formula  case  functional  remark  log₁₀ of the net reaction rate per surface site (s⁻¹) at 150 °C, side reactions ignored  log₁₀ of the net reaction rate per surface site (s⁻¹) at 250 °C, side reactions ignored  log₁₀ of the net reaction rate per surface site (s⁻¹) at 350 °C, side reactions ignored
amorphous HfO2 with 6.7 OH per nm²  reaction [C8H17O3P]H* + HfCp(NMe2)3 → [C8H17O3P]Hf(C5H5)(NMe2)2* + HNMe2 (HfCp(NMe2)3 = (cyclopentadienyl)tris(dimethylamido)hafnium) at a full inhibitor layer of octylphosphonic acid (bound by OctPO3H2 + OH* → PC8H17O3* + H* + H2O; 5.0 per nm²), 1.19 nm² cell, gas at 10 Pa  transition-state theory on HSE06-D3(BJ)//r²SCAN+rVV10  not checked against measurements; from a constrained structure, not a true saddle; one patch of a glass that a learned potential made; the final products' energy is unknown; the reference layer relaxed to a lower form; with estimated vibrations  -94.9  -78.2  -66.8